compound; symmetry; system; functional; remark; result
ScAuGe; P6₃mc; -; PW91; doubtful; density of states within about 0.2 eV of the Fermi energy 0.172 states/eV per atom
CuSe; F-43m; -; LDA; -; "density of states within about 0.2 eV of the Fermi energy 0.776 states/eV per atom; avg. Fermi velocity vF 5.492 10⁵ m/s"
WMo₂C₃; P-6m2; uniaxial [1-100] strain of +2%; PBEsol; -; "density of states within about 0.2 eV of the Fermi energy 0.201 states/eV per atom; strain energy 7.171 meV/atom; stress along the uniaxial loading direction (positive for tension) 11.59 GPa"
CeS; Fm-3m; on the lattice of LaS; r2SCAN; doubtful; "density of states within about 0.2 eV of the Fermi energy 0.959 states/eV per atom; spin polarization around the Fermi energy 47.42 %"
δ-tantalum mononitride; -; -; SCAN; doubtful; density of states within about 0.2 eV of the Fermi energy 0.356 states/eV per atom
RuW₇; Im-3m; -; r2SCAN; -; density of states within about 0.2 eV of the Fermi energy 0.645 states/eV per atom
TiSi2; Fm-3m; -; vdW-DF-cx; -; "density of states within about 0.2 eV of the Fermi energy 1.076 states/eV per atom; avg. Fermi velocity vF 3.587 10⁵ m/s; spin polarization around the Fermi energy 16.64 %; maximum local spin moment 0.268 μ_B"
PdTiGe; P4/nmm; -; PBE; -; "density of states within about 0.2 eV of the Fermi energy 0.839 states/eV per atom; orientationally averaged unscreened plasma frequency 5.773 eV; unscreened plasma energy in the basal plane 6.717 eV; Drude plasma frequency for light polarized along c 3.120 eV; mean ρ0 × λ over crystal directions 7.865 10⁻¹⁶ Ω m²; ab-plane ρ × λ 5.836 10⁻¹⁶ Ω m²"